First-principles data

- zinc-blende indium phosphide: GW (G0W0@PBE) theoretical band gap 1.20 eV [measured: band gap 1.35 eV (300 K)]